Computed values

BaSn4(PO4)6 in R-3 by DFT (r2SCAN) (remark: without LO-TO splitting) → top zone-centre optical mode 1226 1/cm
Sr2Cu(PO4)2 in C2/m by DFT (r2SCAN) → mean force-constant self-term for Sr 109 N/m, mean force-constant self-term for Cu 238 N/m, mean force-constant self-term for P 1013 N/m, mean force-constant self-term for O 330 N/m
G-type cerium disilicate by r²SCAN+U and HSE06 → highest polar LO phonon frequency 1131 1/cm
RbCuC2 in P4/mmm by DFT (r2SCAN) → rubidium phonon band centre 65 1/cm, copper phonon band centre 165 1/cm, carbon phonon band centre 630 1/cm